Simulation summary

- ordered Al₀.₅Ga₁.₅O₃ (#146): DFT-PBE crystallographic density Dx 5.656 g/cm^3, mean NN distance 1.927 Å, a-axis lattice constant 5.001 Å, c-axis length 13.51 Å, average nearest-neighbor distance at the 6-coordinate Ga site 2.030 Å
- Sn₅C₇Si₄ (#156): DFT-PBEsol crystallographic density Dx 5.621 g/cm^3, mean NN distance 2.029 Å, a-axis lattice constant 2.977 Å, c-axis length 30.42 Å, average nearest-neighbor distance at the 4-coordinate C site 1.916 Å
- Cs₄CdPb₃Br₁₂ (#229), under biaxial strain of -1.2% in the (001) plane: DFT-r2SCAN crystallographic density Dx 4.729 g/cm^3, mean NN distance 3.094 Å, shortest Cs–neighbor distance in the first coordination shell 4.080 Å, distance from Cs to its farthest first-shell neighbor 4.116 Å, lattice strain Δd/d0 of the (001) planes 0.467 %
- Ga2AlN3 (I-4m2): DFT-r2SCAN crystallographic density Dx 5.221 g/cm^3, mean NN distance 1.919 Å, a-axis lattice constant 3.153 Å, c-axis length 13.34 Å, average nearest-neighbor distance at the 4-coordinate N site 1.929 Å
- GeFeH₂ (#65): DFT-PBE crystallographic density Dx 6.312 g/cm^3, mean NN distance 1.904 Å, a-axis lattice constant 6.195 Å, b-axis lattice constant 7.290 Å, c-axis length 3.041 Å, average nearest-neighbor distance at the 7-coordinate Ge site 2.170 Å
- Sr₂Co₅Cd₅ (#187): DFT-PBE crystallographic density Dx 7.039 g/cm^3, mean NN distance 2.653 Å, a-axis lattice constant 5.689 Å, c-axis length 8.687 Å, mean first-shell distance at the Co site 2.670 Å
- Cu: DFT-PBEsol crystallographic density Dx 9.308 g/cm^3, mean NN distance 2.522 Å, a-axis lattice constant 3.566 Å, average nearest-neighbor distance at the 12-coordinate Cu site 2.522 Å; vs expt.: density = 8940 kg/m³ (annealed), a = 3.61 Å (cubic)
- BaSrZr₂O₆ (#65): DFT-PBEsol crystallographic density Dx 5.837 g/cm^3, mean NN distance 2.218 Å, a-axis lattice constant 8.246 Å, b-axis lattice constant 8.301 Å, c-axis length 4.184 Å, minimum distance from Zr to any other atom 2.079 Å